Computed values

the reaction cyclo[CH(SiI3)CHCHCHCH]* → cyclo[CH(SiI2)CHCHCHCH]* + I* on Co/Si-terminated CoSi(100) by harmonic transition-state theory on r²SCAN+rVV10//rev-vdW-DF2 (remark: the same calculation in rev-vdW-DF2 missed its lab check on barriers; the barrier may be too low, as DFT didn't follow the whole path; the slab's lower magnetic state isn't used) -> log10(k_1/s⁻¹), forward step, T = 200 °C 9.1, log10(k_1/s⁻¹), forward step, T = 300 °C 9.7, log10(k_1/s⁻¹), forward step, T = 400 °C 10.2, log₁₀ of the surface reaction probability per collision from the gas phase at 300 °C 0.0
amorphous indium gallium zinc oxide with an atomic ratio of In:Ga:Zn = 10:1:1, O atom (neighbours In at 2.07 Å (which has 5 O), In at 2.12 Å (5 O), In at 2.16 Å (5 O); 2.6 Å from the defect) at an O vacancy (charge +2; the missing O was bonded to 3 In and 1 Zn; nearest metals Zn at 2.3 Å, In at 2.3 Å, In at 2.4 Å, In at 2.7 Å and Zn at 3.1 Å), 1 eV broadening, energies calibrated against the measured ZnO peak by r²SCAN with half a core hole (remark: not checked against measurements; a learned potential made the glass) -> peak absorption cross section at the oxygen K edge (1st peak out of 2) 1.30 Mb, peak absorption cross section at the oxygen K edge (2nd peak out of 2) 0.74 Mb
amorphous indium gallium zinc oxide with an atomic ratio of In:Ga:Zn = 1:1:4, O atom (neighbours Zn at 1.90 Å (which has 4 O), Zn at 1.90 Å (4 O), In at 2.10 Å (5 O)), pristine structure from quench run 1, 1 eV line broadening, absolute energy scale set by the measured peak of ZnO by LAK with a full core hole on r²SCAN geometries (remark: such values missed their lab check; a learned potential made the glass) -> oxygen K-edge photoabsorption onset (defined by σ reaching 0.25 Mb) 531.56 eV, center of gravity of the O K-edge absorption from 528 to 548 eV 538.53 eV, X-ray absorption peak energy E_p (O K edge, 1st of 3 peaks) 532.9 eV, position of the 2nd of 3 oxygen K-edge absorption peaks 536.2 eV, position of the 3rd of 3 oxygen K-edge X-ray absorption peaks 546.5 eV
amorphous SiO₂ with 4.1 OH/nm², inhibitor layer of FC6H4NH2 (bound by FC6H4NH2 + OH* → C6H5NF* + H2O), slab cell with a surface area of 1.45 nm² by HSE06-D3(BJ)//r²SCAN+rVV10 (remark: r2SCAN+rVV10 missed its lab check on layers' densities and losses; one patch of a glass that a learned potential made; the slab has a lower form; this layer may not form) -> ΔE per molecule added, θ = 0 → 0.7 nm⁻² -0.11 eV, ΔE per molecule added, θ = 0.7 → 1.4 nm⁻² 0.04 eV, ΔE per molecule added, θ = 1.4 → 2.1 nm⁻² -0.06 eV, ΔE per molecule added, θ = 2.1 → 2.8 nm⁻² 0.21 eV
hydroxylated monoclinic HfO₂(1̄11) with 2.3 terminal OH, 2.3 bridging OH and 2.3 H₂O per nm², with AlCl₃ adsorbed, not dissociated, surface concentration 0.76E14 cm-2 by ωB97M-V//r²SCAN+rVV10 (remark: not checked against measurements; a bond of the surface opens) -> ΔE_ads relative to ½ Al₂Cl₆(g) -2.36 eV
peroxide defect formed by hole self-trapping (charge state +2) in a-InGaZnO₄ (cooling rate 3 K/ps), in a few-Å radius around a VBM O site, initial first shell: 1 Ga at 1.82 Å and 3 Zn at 1.98, 2.02, 2.11 Å by HISS (remark: a learned potential made the glass; not checked against measurements, and a related check on crystals missed; a single hole may be bound too weakly; one site in one model) -> effective electron correlation energy (U) -0.90 eV
AlH₃Cl* dissociation to AlH₂Cl* + H* on the (110) face of the γ phase of TiAl, Al-terminated by harmonic transition-state theory on optB88-vdW//rev-vdW-DF2 (remark: the same calculation in rev-vdW-DF2 missed its lab check on barriers; a bond is so stretched that an adsorbate may be little more than its pieces) -> log10(k_1/s⁻¹), forward step, T = 200 °C 11.7, log10(k_1/s⁻¹), forward step, T = 300 °C 11.9, log10(k_1/s⁻¹), forward step, T = 400 °C 12.1, log10 of the reverse rate constant in s⁻¹ at 300 °C, per site at unit coverages 9.9
Ru(dmbd)(CO)3 adsorbed on Ru(0001) precovered with 7.5 NH per nm², 1.59 nm² cell, dmbd: 2,3-dimethylbutadiene by rev-vdW-DF2 (remark: this method missed its lab check on clean surfaces; a ligand is bound by another atom than usual; an adsorbed state may be short-lived) -> shift in adsorption energy vs. the clean surface (positive if weaker) 0.81 eV
gaseous LaI3, name: lanthanum triiodide by r²SCAN-D4//ωB97X-D3(BJ) -> vertical ionization potential 8.88 eV
gaseous PEt2, name: diethylphosphorus by ωB97M-V//ωB97X-D3(BJ) (remark: not checked against measurements) -> vertical ionization potential 7.78 eV, adiabatic ionisation energy 7.28 eV, vertical electron affinity 0.62 eV, adiabatic electron affinity (AEA) 0.77 eV, vertical detachment energy of the anion 0.84 eV
hydroxylated rutile SnO₂(110) at terminal and bridging OH coverages of 4.7 and 4.7 per nm², reaction (O)2Sn(NMe2)2* + H2O → (O)2Sn(NMe2)(OH)* + HNMe2 (co-reactant's ligand exchange; following O-H* + Sn(NMe2)4 → O-Sn(NMe2)3* + HNMe2 and then O-H* + O-Sn(NMe2)3* → (O)2Sn(NMe2)2* + HNMe2; the grafted Sn is bonded to two O of the surface), lateral cell area of 1.29 nm² by transition-state theory on ωB97M-V//r²SCAN+rVV10 (remark: r2SCAN+rVV10 missed its lab check on barriers; a lower path may exist; sensitive to the slab's thickness; the products lie above the transition state; the starting fragment isn't quite the equation's) -> base-10 logarithm of the rate constant (s⁻¹) at 300 °C, with the adsorbed state as the initial state 7.9, base-10 logarithm of the rate constant (s⁻¹) at 400 °C, with the adsorbed state as the initial state 8.7
strained Si₀.₅Ge₀.₅(001)-(2×1):H, lattice-matched in plane to Si (−2.0%), with the reaction site excluded from the H coverage, reaction SiH2Cl2(g) → SiH2Cl* + Cl* (dissociative adsorption) at the two atoms of one dimer (bare Si and bare Si), lateral cell area of 2.36 nm² by ωB97M-V//r²SCAN+rVV10 (remark: not checked against measurements; one random arrangement of the alloy) -> binding energy before reaction (negative if bound) -0.53 eV, overall reaction energy, from the separated reactants to the product -2.49 eV
reaction 2 Co(iPr-amd)2(g) + 9 Al(N(CH3)2)3(g) → Co2Al9(s) + 17 CH3CHCH2(g) + 35 HCN(g) + 93/2 H2(g), iPr-amd: N,N'-diisopropylacetamidinate by optB88-vdW//rev-vdW-DF2 (remark: this method missed its lab check, putting depositions too far uphill) -> electronic energy of reaction 80.72 eV, reaction free energy at 200 °C with each gas at 1 bar 6.12 eV, reaction free energy at 300 °C with each gas at 1 bar -6.61 eV, reaction free energy at 400 °C with each gas at 1 bar -19.40 eV
ZnTe in F-43m, Cd on Zn's site, neutral, 1e20 defects/cm³ by HSE06 (partly with r²SCAN force constants) + T-matrix and Boltzmann transport (remark: the same calculation in r2SCAN missed its lab check; a lower structure may have been missed; this charge state may not be the stable one) -> κ_ph at T = 200 K 22.0 W/m·K, κ_ph at T = 400 K 10.8 W/m·K, κ_ph at T = 600 K 6.78 W/m·K
atomic Si overlayer on Ti₅Si₃(0001) with both Si and Ti exposed, lateral cell area: 1.44 nm² by RPBE//rev-vdW-DF2 (remark: not checked against measurements; lies above a mixture of thinner and denser layers in rev-vdW-DF2; its magnetic state may differ from rev-vdW-DF2's; the program warned about an electronic state) -> average formation energy per adsorbate at a coverage of 8.3 nm⁻², relative to gas-phase SiH₄ and H₂ -0.06 eV, average formation energy per adsorbate at a coverage of 10.4 nm⁻², relative to gas-phase SiH₄ and H₂ -0.05 eV, average formation energy per adsorbate at a coverage of 12.5 nm⁻², relative to gas-phase SiH₄ and H₂ -0.03 eV
amorphous indium gallium zinc oxide with an atomic ratio of In:Ga:Zn = 3:1:2, In atom (bonded to 4 O; 3.67 Å from the defect) at an O vacancy (charge 0; the missing O was bonded to 1 In, 1 Ga and 2 Zn; nearest metals In at 1.4 Å, Zn at 1.8 Å, Zn at 2.6 Å, Ga at 3.0 Å and Ga at 3.6 Å) by r2SCAN meta-GGA (remark: not checked against measurements; a learned potential made the glass; with the core hole its sign may differ) -> initial-state chemical shift of the In 1s binding energy from its mean in the defect-free film -0.06 eV, defect-induced initial-state shift in the In 1s binding energy of the same atom -0.14 eV
bare (100)-oriented silicon surface with asymmetric dimers in a primitive (2×2) pattern, C atom (bonded to 2 H and 2 C; 2.9 Å above the adsorbate-free surface's top heavy atom) of intact adsorbed BuSH, areal coverage of 0.85 per square nanometer by HSE06 ΔSCF on r²SCAN+rVV10 geometries (remark: not checked against measurements) -> core-level C 1s binding-energy shift (relative to C bonded to 2 H and 2 C in gaseous BuSH, 1.52 and 1.53 Å from its heavy neighbours) -0.55 eV
gaseous MoCpBr, name: bromo(cyclopentadienyl)molybdenum by B2GP-PLYP-D3(BJ)//ωB97X-D3(BJ) (remark: the singlet is spin-contaminated, so the true gap is probably about twice this) -> ΔE_elec(singlet − triplet) 0.25 eV
amorphous In-Ga-Zn oxide (In:Ga:Zn = 4:2:3), Ga atom (bonded to 5 O at 1.86 to 2.07 Å), defect-free, quenched sample 2 by HSE06 on r²SCAN geometries (remark: such values missed their lab check; a learned potential made the glass) -> ⁷¹Ga quadrupole coupling constant (C_Q) -11.3 MHz
Ti₃B₄ in Immm, No. 71, structure optimized with r2SCAN, axes chosen so that c > b > a by LAK + Boltzmann transport with a constant mean free path (remark: the same calculation in r2SCAN missed its lab check; so anisotropic that a polycrystal's value can lie far from the mean) -> apparent carrier concentration from the magnitude of the mean Hall coefficient at 295 K 4.53 ×10²² cm⁻³, 295 K Hall mobility per nm of MFP 0.969 cm2/V·s
corundum (aluminum(III) oxide), aluminum-site barium, atoms exchanged with reservoirs of the pure elements by r²SCAN with HSE06 band edges (remark: not converged with the cell's size; not checked against measurements) -> formation energy ΔE_f with the Fermi level at the center of the bandgap 7.56 eV, most stable charge state with the Fermi level at midgap -1 e
amorphous In-Ga-Zn oxide (In:Ga:Zn = 4:1:1), In atom (bonded to 6 O at 2.12 to 2.46 Å), defect-free, quenched sample 2 by r2SCAN meta-GGA (remark: such values missed their lab check, which had only other elements; a learned potential made the glass) -> C_Q (e²qQ/h) of ¹¹⁵In 281 MHz, asymmetry parameter η of the electric field gradient tensor 0.46
gas-phase DEA channel AgCl(C₂H₄) + e⁻ → AgCl⁻ + C₂H₄ by PBE0-D3(BJ)//ωB97X-D3(BJ) (remark: not checked against measurements) -> E_th (thermochemical, 0 K) -0.38 eV
elementary step WBr₅(ads) + H(ads) → WBr₄(ads) + HBr(ads) on tetragonal WSi₂(112) with Si termination by harmonic transition-state theory on rev-vdW-DF2 (remark: this method missed its lab check on barriers) -> log10 of the forward rate constant in s⁻¹ at 200 °C, per site at unit coverages -5.3, log10 of the forward rate constant in s⁻¹ at 300 °C, per site at unit coverages -1.9, log10 of the forward rate constant in s⁻¹ at 400 °C, per site at unit coverages 0.4
wurtzite AlN with compensating vacancies on 4.17% of the cation sites and compensating vacancies on 4.17% of the N sites, stress-free, Al46N46 cell by r2SCAN meta-GGA (remark: the same calculation in r2SCAN+rVV10 missed its lab check) -> ε_∞,⊥ 4.16, high-frequency dielectric constant parallel to the c axis 4.30
WCoB in Pnma, No. 62, relaxed using the r2SCAN functional, b the shortest axis and c the longest by HSE06 hybrid DFT -> a-axis ρ₀λ figure of merit in the constant-mean-free-path approximation 47.1 ×10⁻¹⁶ Ω m², ρ₀λ product along b (constant mean free path approximation) 27.5 ×10⁻¹⁶ Ω m², c-axis ρ₀λ figure of merit in the constant-mean-free-path approximation 43.8 ×10⁻¹⁶ Ω m², ρ_0λ from the directionally averaged conductivity in the constant-mean-free-path approximation 37.3 ×10⁻¹⁶ Ω m²
annealed O adlayer on CsCl-type RhAl(110), randomly deposited, areal density 15.9 atoms/nm², 2-sample average, 100 Å² lateral cell by r²SCAN + Boltzmann transport (remark: this method missed its lab check on pure metals; a wider cell would probably scatter more) -> drift-momentum loss fraction 1 − p on electron scattering (specular = 0) 0.445, one surface's contribution to (ρ − ρ_0)d in a thick film, averaged over all current directions 12.60 μΩ cm nm, surface-scattering contribution to the resistivity–thickness product per surface, thick-film limit, current along [001] 14.92 μΩ cm nm, surface-scattering contribution to the resistivity–thickness product per surface, thick-film limit, current along [11̄0] 10.33 μΩ cm nm
Cl substituting for Si at the Σ5 (210)[001] symmetric tilt grain boundary in fluorite NiSi2, substituting for Si 1.1 Å from the boundary plane, one solute atom per 1.30 nm² by r2SCAN meta-GGA (remark: not checked against measurements; the solute relaxes over 1 Å off that site) -> E_seg relative to a substitutional site in bulk NiSi₂ (negative if bound) -1.65 eV
the gas-phase ion-pair formation e⁻ + Os(OH)2 → Os(OH)⁺ + OH⁻ + e⁻ by ωB97M-V//ωB97X-D3(BJ) (remark: not checked against measurements; a ground state's spin is unsure) -> E_th (thermochemical, 0 K) 11.01 eV
gas-phase EI fragmentation MoOCl(OH) + e⁻ → [MoCl(OH)]⁺ + O + 2e⁻ by r²SCAN-D4//ωB97X-D3(BJ) (remark: not checked against measurements) -> E_th (thermochemical, 0 K) 14.61 eV
clean (100)-oriented TiN surface, reaction SiH2I2 → SiH2I* + I*, supercell area 1.16 nm², p_gas = 10 Pa by transition-state theory on optB88-vdW//r²SCAN+rVV10 (remark: r2SCAN+rVV10 missed its lab check on sticking probabilities; no saddle was found) -> log10(r_fwd / s⁻¹) per site at 250 °C, reverse reaction neglected 4.1
atomic Si adsorbed on Si-terminated PtSi(011) (axes b < a < c) by r²SCAN+rVV10//rev-vdW-DF2 (remark: the same calculation in rev-vdW-DF2 missed its lab check) -> energy of formation from SiH₄(g) and H₂(g) 0.05 eV